Computed values

α-cristobalite SiO<sub>2</sub>(101) surface with 4.9 single silanol groups per nm², O atom (in C9H17N2O3Ti; bonded to C and O) of the adsorbed product of the step O-Ti(C5H5)(NMe2)2* + O3 → O-Ti(NMe2)2(C5H5O3)* (earlier: TiCp(NMe2)3 binds at O-H and loses NMe2 as HNMe2), surface concentration Γ = 0.61 nm⁻²
functional: PBEsol ΔSCF on r²SCAN+rVV10 geometries
remark: not checked against measurements; the product may have lower forms; less sure, as electrons probably drifted into a level that the hole pulls down
O 1s core-level shift (CLS) from O bonded to O in the free O<sub>3</sub> molecule: -2.60 eV